| crystal | system | theory | remark | reaction enthalpy at 298 K [kJ/mol] |
|---|---|---|---|---|
| gas-phase reaction Ru(MeCp)(dmpd) + H2 → Ru(MeCp)H + Hdmpd | dmpd: 2,4-dimethylpentadienyl | ωB97M(2)//PBE0-D3(BJ) | not checked against measurements | 307.8 |